When an O atom (bonded to 2 Si at 1.62 to 1.63 Å with an angle of 126°; 4.2 Å into the amorphous SiO2 from the electrode's outer plane) in a stack of Mo(110)/a-SiO₂/Mo(110) stack with 1.8 extra O atoms per nm² is calculated with r2SCAN meta-GGA (remark: one small model of the interface; the stack has a lower, rebuilt form), the ground-state Bader charge of O is -1.68 e and the increase in electron population on the core-hole atom from states within about 1 eV of the Fermi energy is 0.00.
We ran r2SCAN meta-GGA on a N-on-O substitution in HZO (#7) (polar orthorhombic phase, alternating Hf/Zr (001) layers, charge state -1, O site coordinated by 2 Hf (2.12–2.24 Å) and 2 Zr (2.15–2.26 Å)) and found that its QTAIM charge of a single O atom 2.8 Å away from the defect centre is -1.32 e, its QTAIM charge of a single O atom 2.9 Å away from the defect centre is -1.32 e, its QTAIM charge of a single O atom 3.2 Å away from the defect centre is -1.33 e, its QTAIM charge of a single O atom 3.4 Å away from the defect centre is -1.33 e, its q_Bader(O) averaged over 2 atoms 3.5 Å from the defect center is -1.34 e and its QTAIM charge of a single O atom 3.7 Å away from the defect centre is -1.33 e.
When an O atom (bonded to C and Si, and to Si of the surface) of intact adsorbed SiMe3(OEt) on dehydrated a-SiO₂ (strained, exposed Si sites, 1.4 free OH nm⁻²) (adsorbate coverage of 0.69 per nm²) is calculated with r2SCAN on r2SCAN+rVV10 geometries (remark: one small patch, and a learned potential made the glass; the surface is metastable, as it has a lower form), the ground-state Bader charge of O is -1.44 e, the atoms-in-molecules (AIM) charge on O with the core vacancy present and its charge counted is -0.85 e and the core-hole-induced increase in the adsorbate's Bader electron count (overestimates CT) is 0.12.
When a surface O atom (bonded to H and Zr, and to Zr of the adsorbate; 0.2 Å above the adsorbate-free surface's top heavy atom) beside the adsorbed product of the step (O)2Zr(NMe2)2* + H2O → (O)2Zr(NMe2)(OH)* + HNMe2 (earlier: Zr(NMe2)4 binds at O-H and loses NMe2 as HNMe2, then the grafted group loses NMe2 as HNMe2 to another O-H) on hydroxylated monoclinic ZrO2(-111), with 4.5 bridging OH per nm² (coverage 0.75 per nm²) is calculated with r2SCAN on r2SCAN+rVV10 geometries (remark: the product may have lower forms), the ground-state Bader charge of O is -1.31 e and the atoms-in-molecules (AIM) charge on O with the core vacancy present and its charge counted is -0.83 e.
When a vacancy on the O sublattice in zircon (ZrSiO₄) (in the q = 0 charge state) is calculated with r2SCAN meta-GGA (remark: the vacancy's electrons may be shared out unevenly), the q_Bader(O) averaged over 2 atoms 3.1 Å from the defect center is -1.48 e, the QTAIM charge of a single Si atom 3.3 Å away from the defect centre is 3.19 e, the q_Bader(O) averaged over 2 atoms 3.4 Å from the defect center is -1.49 e and the QTAIM charge of a single Si atom 4.0 Å away from the defect centre is 3.18 e.
We ran r2SCAN on r2SCAN+rVV10 geometries on a surface O atom (bonded to H and Hf, and to Si of the adsorbate; donating an H bond to Cl; 0.1 Å above the adsorbate-free surface's top heavy atom) beside reacted SiH3Cl (split into SiH3 (on Hf and O) and Cl (on Hf)) on HfO₂(-111) (monoclinic, hydroxylated, 2.3 terminal OH nm⁻² + 2.3 bridging OH nm⁻²) (adsorbate coverage of 0.76 per nm²) (remark: other products may be lower) and found that its ground-state Bader charge of O is -1.46 e and its atoms-in-molecules (AIM) charge on O with the core vacancy present and its charge counted is -0.93 e.
We ran r2SCAN meta-GGA on C on Al's site next to Mg on Al's site in α-Al2O3 (R-3c) (charge 0, atom: O with 1 C at 1.28 Å, 1 Mg at 2.04 Å and 1 Al at 2.22 Å, 1.3 Å from the defect) and found that its ground-state Bader charge of O is -1.36 e and its defect-induced change in the Bader charge on oxygen is 0.31 e.
When an O atom (bonded to H and C, and to Ti of the surface) of intact adsorbed EtCOOH on bare TiSi₂ (001) substrate (C54 phase) (adsorbate coverage of 0.64 per nm²) is calculated with r2SCAN on r2SCAN+rVV10 geometries (remark: the thin slab distorts; the surface is metastable, as it has a lower form; a bond of the surface opens), the ground-state Bader charge of O is -1.18 e, the atoms-in-molecules (AIM) charge on O with the core vacancy present and its charge counted is -0.84 e and the core-hole-induced increase in the adsorbate's Bader electron count (overestimates CT) is 0.46.
When the H–vacancy complex (Hᵢ–V_{O}) in α-quartz germanium oxide (charge +1, atom: O with 1 H at 1.01 Å and 2 Ge at 1.87 to 1.95 Å, 1.0 Å from the defect) is calculated with r2SCAN meta-GGA (remark: the vacancy's electrons may be shared out unevenly), the ground-state Bader charge of O is -1.29 e and the defect-induced change in the Bader charge on oxygen is -0.03 e.
We ran r2SCAN on r2SCAN+rVV10 geometries on a surface O atom (bonded to H and Al; accepting an H bond from N; level with the surface's top heavy atom; one of 6 alike) of AlN(10-10) surface with every topmost Al capped by one OH and every topmost N by one H (remark: the surface is metastable, as it has a lower form) and found that its ground-state Bader charge of O is -1.46 e and its atoms-in-molecules (AIM) charge on O with the core vacancy present and its charge counted is -0.90 e.
We ran r2SCAN meta-GGA on Si on Ga's site next to a vacancy of Ga in InGaZnO4 (P2/m) (Ga and Zn ordered in rows, charge -2) and found that its QTAIM charge of a single O atom 1.1 Å away from the defect centre is -1.50 e, its QTAIM charge of a single O atom 2.3 Å away from the defect centre is -1.51 e, its QTAIM charge of a single O atom 2.4 Å away from the defect centre is -1.49 e, its QTAIM charge of a single O atom 2.6 Å away from the defect centre is -1.23 e, its QTAIM charge of a single Zn atom 2.7 Å away from the defect centre is 1.35 e and its QTAIM charge of a single O atom 2.7 Å away from the defect centre is -1.25 e.
When an O atom (in C2CoNO3; bonded to N) of reacted Co(CO)3(NO) (split into C2CoNO3 (on Co and Si) and CO (on Co)) on clean CoSi₂(111) surface with Si–Co–Si trilayer termination (adsorbate coverage of 0.91 per nm²) is calculated with r2SCAN on r2SCAN+rVV10 geometries (remark: other products may be lower), the ground-state Bader charge of O is -0.46 e, the atoms-in-molecules (AIM) charge on O with the core vacancy present and its charge counted is -0.46 e and the core-hole-induced increase in the adsorbate's Bader electron count (overestimates CT) is 0.89.
We ran r2SCAN meta-GGA on interstitial O in AlTi₂C (#194) (energetically preferred site, O with 3 Al and 2 Ti neighbors) and found that its Bader charge on O is -1.79 e and its V_Bader(O) is 12.5 Å3.
When an O atom (bonded to C; one of 2 alike) of intact adsorbed CoCp(CO)2 on pristine copper (111) substrate (adsorbate coverage of 1.14 per nm²) is calculated with r2SCAN on r2SCAN+rVV10 geometries, the ground-state Bader charge of O is -1.16 e, the atoms-in-molecules (AIM) charge on O with the core vacancy present and its charge counted is -0.76 e and the core-hole-induced increase in the adsorbate's Bader electron count (overestimates CT) is 0.91.
When a Mo-on-In substitution in bixbyite indium sesquioxide (#206) (net charge +3, at the In lattice position having 6 O atoms 2.13 to 2.23 Å away) is calculated with r2SCAN meta-GGA, the q_Bader(O) averaged over 4 atoms 1.9 Å from the defect center is -1.12 e, the q_Bader(O) averaged over 2 atoms 2.2 Å from the defect center is -1.26 e, the q_Bader(In) averaged over 2 atoms 3.4 Å from the defect center is 1.93 e, the q_Bader(In) averaged over 4 atoms 3.5 Å from the defect center is 1.93 e, the q_Bader(O) averaged over 2 atoms 3.8 Å from the defect center is -1.27 e and the QTAIM charge of a single In atom 3.8 Å away from the defect centre is 1.94 e.
When Bi on Zn's site in wurtzite ZnO (P63mc) (charge +1, atom: O with 3 Zn at 1.99 to 2.01 Å and 1 Bi at 2.21 Å, 2.2 Å from the defect) is calculated with r2SCAN meta-GGA, the ground-state Bader charge of O is -1.25 e and the defect-induced change in the Bader charge on oxygen is 0.02 e.
We ran r2SCAN meta-GGA on an added O atom (bonded to 6 Ti at 2.19 to 2.24 Å; 4.3 Å into the electrode from the electrode's outer plane) at O on N's site (4.3 Å into the electrode from the electrode's outer plane) in a stack of TiN(001)/a-HfO₂/TiN(001) MIM structure with 5.2 added oxygen atoms per nm² (remark: one small model of the interface; the stack has a lower, rebuilt form) and found that its ground-state Bader charge of O is -1.47 e.
When an O atom (in ClMoO2; bonded to Mo, and to Al of the surface; one of 2 alike) of the adsorbed product of the step MoO2Cl2 → MoO2Cl* + Cl* on pristine aluminum (111) substrate (adsorbate coverage of 0.91 per nm²) is calculated with r2SCAN on r2SCAN+rVV10 geometries (remark: not fully relaxed in its magnetic state; the product may have lower forms), the ground-state Bader charge of O is -1.23 e, the atoms-in-molecules (AIM) charge on O with the core vacancy present and its charge counted is -0.81 e and the core-hole-induced increase in the adsorbate's Bader electron count (overestimates CT) is 0.82.
When an O atom (bonded to Ru, and to 3 W of the surface; one of 3 alike) of intact adsorbed RuO4 on bare W(110) (coverage 0.88 per nm²) is calculated with r2SCAN on r2SCAN+rVV10 geometries (remark: partly dissociated, with a bond stretched by over 18%; at best metastable, as a reacted form is lower), the ground-state Bader charge of O is -1.15 e, the atoms-in-molecules (AIM) charge on O with the core vacancy present and its charge counted is -0.79 e and the core-hole-induced increase in the adsorbate's Bader electron count (overestimates CT) is 0.71.
We ran r2SCAN on r2SCAN+rVV10 geometries on a surface O atom (bonded to 2 La, and to Hf of the adsorbate; 0.3 Å below the adsorbate-free surface's top heavy atom) beside the adsorbed product of the step O-H* + Hf(NMe2)4 → O-Hf(NMe2)3* + HNMe2 on hydroxylated h-La₂O₃(0001) with 10.0 OH nm⁻² (adsorbate coverage of 0.83 per nm²) (remark: one of several forms of this termination; the surface is metastable, as it has a lower form; the product may have lower forms) and found that its ground-state Bader charge of O is -1.32 e.
We ran r2SCAN meta-GGA on an added oxygen atom in amorphous WSi₂ (in one cell, at the highest saddle of the easiest endless path, with nearby atoms Si 1.76, Si 1.92, W 2.42, W 2.47, W 2.66 Å away) (remark: a learned potential made the glass) and found that its Bader charge on O is -1.53 e, its approx. partial volume V_O is 5.7 Å3 and its maximum atomic displacement in the host (occurring for Si) is 0.29 Å.
We ran r2SCAN on r2SCAN+rVV10 geometries on an O atom (in C3H6O2; bonded to C, and to Si of the surface) of reacted EtCOOH (inserted into a surface Si-Si bond) on H-covered Si(100)-p(2×1) with all dimers doubly occupied (one H per dimer Si) (adsorbate coverage of 0.85 per nm²) (remark: other products may be lower) and found that its ground-state Bader charge of O is -1.41 e, its atoms-in-molecules (AIM) charge on O with the core vacancy present and its charge counted is -0.82 e and its core-hole-induced increase in the adsorbate's Bader electron count (overestimates CT) is 0.30.
When P on O's site in beta-Ga2O3 (C2/m) (charge -1, on the O site with 3 Ga at 1.84 to 1.94 Å, atom: O with 4 Ga at 1.89 to 2.13 Å, 2.8 Å from the defect) is calculated with r2SCAN meta-GGA, the ground-state Bader charge of O is -1.31 e and the defect-induced change in the Bader charge on oxygen is 0.00 e.
We ran r2SCAN on r2SCAN+rVV10 geometries on a surface O atom (bonded to Ru, and to Si of the adsorbate; 0.9 Å above the adsorbate-free surface's top heavy atom) beside reacted SiH3(NiPr2) (split into C6H14NSi (on O and Ru) and 3 × H (on Ru)) on Ru(0001) with one hcp-bound O atom per four top-layer Ru atoms (2×2 periodicity) (adsorbate coverage of 0.99 per nm²) (remark: other products may be lower) and found that its ground-state Bader charge of O is -1.34 e and its atoms-in-molecules (AIM) charge on O with the core vacancy present and its charge counted is -0.86 e.